1. reaction Ir(MeCp)(cod)* → Ir(cyclo[CCH2CH2CHCHCH2CH2CH])(MeCp)* + H* on Ir(111) precovered with 5.0 O per nm², 1.61 nm² cell, cod: 1,5-cyclooctadiene: rev-vdW-DF2 C-H bond length in the transition state (breaking bond) 1.76 Å, magnitude of the imaginary vibrational wavenumber at the saddle point, slab kept rigid 750 cm^-1, Bader charge on the adsorbate in the transition state (net) 0.35 e, zero-point energy contribution to the forward activation barrier -0.21 eV